Calculated properties

Compound & Space group & Case & Method & Remark & Smallest-magnitude principal ¹⁷⁵Lu hyperfine value [MHz] & Principal ¹⁷⁵Lu hyperfine value (middle in size) [MHz] & Principal ¹⁷⁵Lu hyperfine value (largest in size) [MHz] \\
\hline
hafnia & Pca2$_1$, #29 & lutetium-on-hafnium substitution (Lu$_{Hf}$), charge 0, spin 1/2, about C1 symmetry, nucleus: Lu with 7 O at 2.13 to 2.43 Å, part of the defect, 4.66 Å from the atom with the most spin & HSE06 & a lower, rearranged state exists; the defect's images may have set the spin's place; the electron may be partly the host's own; the isotropic part lacks core polarization & -10.4 & -11.2 & 16.3 \\